DFT results

Within DFT-PBEsol, tetragonal ZrInAl2 [I-4m2, No. 119] is found to have a phonon-limited resistivity at 300 K of 11.2 μΩ cm.